Compound & Case & Method & Remark & E$_b$ (positive = bound) vs. free NH$_2$ radical, E$_F$ = E$_{VBM}$ of GaN [eV] \\
\hline
a Ga dangling bond (backed by three N) with added NH2 near the interface of Al2SiO5 on GaN(0001) & 0.8 Å into the GaN from interface 1, the Ga face, (0001), of GaN against Al2SiO5 & HISS & one site in one model; the site was built around H, so may be tight; a lower structure may be missing; the passivant also bonds to other atoms; not checked against measurements & 1.77 \\